Simulation summary

amorphous SiO2 with 4.1×10¹⁴ OH/cm², reaction O-H* + WCl5 → O-WCl4* + HCl at a full inhibitor layer of (dimethylamino)trimethylsilane (bound by SiMe3(NMe2) + H* → SiC3H9* + C2H7N; 2.8 per nm²), 1.45 nm² supercell
functional: r2SCAN+rVV10
remark: one patch of a glass that a learned potential made; the slab has a lower form
Bader partial charge on the reacting O atom in the transition-state structure: -1.37 e
Bader partial charge on the reacting H atom in the transition-state structure: 0.49 e
Bader partial charge on the reacting W atom in the transition-state structure: 2.38 e
Bader partial charge on the reacting Cl atom in the transition-state structure: -0.46 e

amorphous Al2O3 with 7.2 OH per nm², reaction O-H* + MoO2Br2 → O-MoO2Br* + HBr, 1.11 nm² cell
functional: r2SCAN+rVV10
remark: one patch of a glass that a learned potential made; other bonds change too; the slab has a lower form
Bader partial charge on the reacting O atom in the transition-state structure: -1.27 e
Bader partial charge on the reacting H atom in the transition-state structure: 0.49 e
Bader partial charge on the reacting Mo atom in the transition-state structure: 2.52 e
Bader partial charge on the reacting Br atom in the transition-state structure: -0.59 e